V3Ni2 [I4/mmm, No. 139], (0 0 1) slab, 9.5 Å thick film by SCAN+rVV10 (remark: doubtful: it includes the strain energy of another functional's geometry) => specific surface energy 3.52 J/m²
TiMoAlC [P63mc], (11-20) surface, 7.5 Å film by DFT (r2SCAN) => specific surface energy 2.67 J/m²
KTiPSe5 [C2/m], (110) surface, 13.5 Å film by hybrid DFT (HSE06) => specific surface energy 0.28 J/m²
Mg2SSe [Pmmn], (010) surface, 16.0 Å film by optB86b-vdW (remark: doubtful: it includes the strain energy of another functional's geometry) => specific surface energy 0.57 J/m²